{"compound": "cristobalite-type BPO4", "system": "+1.5% biaxial strain in the (100) plane", "method": "PET-OMAD-S+D3(BJ) (machine-learned potential)", "E_strained − E_unstrained [meV atom⁻¹]": 2.858, "average in-plane stress (σ_xx + σ_yy)/2 (tensile > 0) [GPa]": 2.859}
{"compound": "fluorite-type SrCl2", "space_group": "Fm-3m", "system": "+0.5% biaxial strain in the (110) plane", "method": "PBE+D3(BJ)", "E_strained − E_unstrained [meV atom⁻¹]": 0.252, "average in-plane stress (σ_xx + σ_yy)/2 (tensile > 0) [GPa]": 0.273}